BaPb4Se5 (Immm) by HSE06 -> calculated direct gap Eg,dir 1.522 eV
LaLu3Al4O12 (Im-3m, No. 229) by r²SCAN+rVV10 (remark: doubtful: it includes the strain energy of another functional's geometry) -> heat of formation -3.6 eV per atom
HfTiNb4Ga6 (C2/m) by r2SCAN -> density ρ 8.542 g/cm^3, mean nearest-neighbour distance 2.821 Å, lattice parameter a 8.119 Å, cell parameter along the b axis 8.181 Å, lattice constant c 6.286 Å, conventional-cell β 108.8 °
TiSn3S4Te4 (C2, No. 5) by mBEEF -> near-Fermi-level density of states (DOS, window half-width ≈ 0.4 eV) 0.344 states/eV per atom
ZrFeNiSi2 (I-4m2, No. 119), neutral Fe vacancy, 25-atom supercell by rev-vdW-DF2 -> near-Fermi-level density of states (DOS, window half-width ≈ 0.4 eV) 0.576 states/eV per atom
Hf2PdCu2 (P4/mbm) by SevenNet-l3i5 (machine-learned potential) (remark: doubtful: it relaxed to a cell whose proportions differ from the given one's by over 8%) -> bulk modulus B0 160 GPa
K2ZnF4 (I4/mmm), neutral F vacancy (2-fold site), 35-atom cell by PBEsol -> total spin magnetic moment of the cell 1 μ_B, largest on-site spin moment 0.111 μ_B
KInP (C2/m, No. 12), neutral In vacancy, 36-atom supercell by r²SCAN+D4 (remark: doubtful) -> total spin magnetic moment of the cell 0.500 μ_B, largest on-site spin moment 0.136 μ_B
MgCd3Te4 (Pm, No. 6) by HSE12s -> calculated maximum gap around the Fermi energy 1.975 eV, calculated E_LUMO − E_HOMO 1.975 eV
Mg2Zn6SeS3Te4 (Fmm2, No. 42) by SevenNet-l3i5 (machine-learned potential) -> transverse elastic wave velocity in the polycrystal 2.097 km/s, θD from the mean sound velocity 236.1 K
Ni3Cd4 (I4/mmm, No. 139) by PBEsol -> V/N 15 Å^3/atom
L12 ZrPt3 (Pm-3m) by PET-MAD-S 1.6 (machine-learned potential) -> heat of formation -1.1 eV per atom [measured: ZrPt3 (P63/mmc): formation enthalpy = -1.43 eV/atom (298 K)]
CaAl2B2O7 (R-3c, No. 167) by DD-PBE0 -> calculated bandgap 8.8 eV
Hf2VS4Te2 (C2/m, No. 12), sheet, N = 2 layers by HISS (remark: doubtful: this k-mesh is coarse for a metal) -> workfunction 6.2 eV
HgZnSe2 (P3m1), Ga substituting for Zn (site 4 of 4), 1 in 12 by r2SCAN -> substitutional energy 1.2 eV
TiTaNbRh (F-43m, No. 216), Zr substitutional on Ta, 1-in-8 replacement by PBEsol -> near-Fermi-level density of states (DOS, window half-width ≈ 0.4 eV) 0.878 states/eV per atom